With PBE0, we obtain for monoclinic Cs8AgAu3Bi4 [C2/m, no. 12] (remark: doubtful: it includes the strain energy of another functional's geometry) a mixing enthalpy with respect to Cmcm Cs2AuBi and Cmcm Cs2AgBi of 0.831 meV atom⁻¹.